DFT results

Task: estimate the HSE06 hybrid DFT result for Na on Si's site in alpha-quartz SiO2 (P3221) (remark: a further charge may be stable).
Answer: maximum stable charge state 3 e and lower limit of the stable charge states -3 e

Task: estimate the DD-RSH-CAM result for interstitial F in ZrO2 (P42/nmc) (remark: a lower state may be missing; a further charge may be stable; this method missed its lab check).
Answer: maximum stable charge state 3 e and lower limit of the stable charge states -1 e

Task: estimate the HSE06 hybrid DFT result for the point defect B_W in tungstenite (WS2) (P6_3/mmc) (remark: not checked against measurements).
Answer: maximum stable charge state 0.00 e and lower limit of the stable charge states -2 e

Task: estimate the r2SCAN+rVV10 with HSE06 band edges result for the point defect Cl_Se in As1 Ge1 Se1 (Pnna) (remark: this method missed its lab check).
Answer: maximum stable charge state 1 e and lower limit of the stable charge states -1 e

Q: What does HSE06 hybrid DFT give for the point defect Ga_Si in 3C-SiC (F-43m) (remark: a further charge may be stable; not checked against measurements)?
A: The maximum stable charge state is 0.00 e and the lower limit of the stable charge states is -1 e.

Q: What does r2SCAN with HSE06 band edges give for the point defect As_Hf in Hf1 O4 Zr1 (P2_1) (alloy with ordered site occupancies) (remark: this method missed its lab check)?
A: The maximum stable charge state is 1 e and the lower limit of the stable charge states is -1 e.

Q: What does DD-RSH-CAM give for the point defect Li_Hf in Hf1 O2 (Pca2_1) (remark: a further charge may be stable)?
A: The maximum stable charge state is 1 e and the lower limit of the stable charge states is -3 e.

Task: estimate the r2SCAN with HSE06 band edges result for the point defect Ru_Al in YAG (Y3Al5O12) (site 16a, first coordination shell 6 × O, average site–O distance 1.92 Å).
Answer: maximum stable charge state 2 e and lower limit of the stable charge states -1 e

Q: What does r2SCAN+rVV10 with HSE06 band edges give for the point defect W_B in h-BN?
A: The maximum stable charge state is 2 e.

Task: estimate the DD-RSH-CAM result for the point defect Zr_Ga in Ga1 N1 (remark: a further charge may be stable; this method missed its lab check).
Answer: maximum stable charge state 1 e and lower limit of the stable charge states 0.00 e

Q: What does r2SCAN+rVV10 with HSE06 band edges give for Be on Al's site in AlSb (F-43m) (remark: this method missed its lab check)?
A: The maximum stable charge state is 0.00 e and the lower limit of the stable charge states is -1 e.

Task: estimate the DD-RSH-CAM result for the point defect Zn_Ce in ceria (CeO2).
Answer: maximum stable charge state 4 e and lower limit of the stable charge states -2 e